Within r²SCAN on HSE06 geometries, interstitial O in alpha-Al2O3 (R-3c) (charge -1, spin 1/2, about C2 symmetry, nucleus: Al with 6 O at 1.86 to 2.03 Å, 2.48 Å from the atom with the most spin, mean of 2 alike) (remark: this charge is never the stable one) is found to have a quadrupole coupling eQVzz/h of ²⁷Al of 5.28 MHz and a net spin on the atom (in its Voronoi cell) of 0.001 electrons.